DFT results

Ge6 Mn3 Nb3 Y1 (space group #183), +0.8% biaxial strain in the (0001) plane | optB86b-vdW | average DOS within approximately ±0.4 eV of the Fermi level: 0.510 states/eV per atom | spin polarization P close to the Fermi level: 8.66 % | largest single-site spin moment (m_max): 2.064 μ_B
Mo3ReS6Se2 (space group P3m1), +1.5% shear strain between [1-100] and [11-20] | r²SCAN+D3(BJ) | average DOS within approximately ±0.4 eV of the Fermi level: 0.235 states/eV per atom | strain energy: 0.952 meV/atom | shear component of the stress tensor: 1.111 GPa
Mo2 Re1 S8 Ti1 (space group #44), -0.5% uniaxial strain along [100] | PBE+D3(BJ) | average DOS within approximately ±0.4 eV of the Fermi level: 0.187 states/eV per atom | strain energy: 0.337 meV/atom | σ_uniaxial (tensile > 0): -1.049 GPa
Fe4 Mn1 Ta1 (space group #187) | r2SCAN | average DOS within approximately ±0.4 eV of the Fermi level: 0.509 states/eV per atom | spin polarization P close to the Fermi level: 6.94 % | largest single-site spin moment (m_max): 3.443 μ_B
Hf5TiN6 (space group C2/m) | r2SCAN | average DOS within approximately ±0.4 eV of the Fermi level: 0.322 states/eV per atom
Mo5 N8 W3 (space group #164) | rSCAN | average DOS within approximately ±0.4 eV of the Fermi level: 0.365 states/eV per atom
Cr1 Mo5 N8 Zr2 (space group #10) | r2SCAN | average DOS within approximately ±0.4 eV of the Fermi level: 0.448 states/eV per atom
Mn5Ga3Al2 (space group C2/m), spins ferromagnetic | r2SCAN | average DOS within approximately ±0.4 eV of the Fermi level: 0.491 states/eV per atom | spin polarization P close to the Fermi level: -29.75 % | largest single-site spin moment (m_max): 2.911 μ_B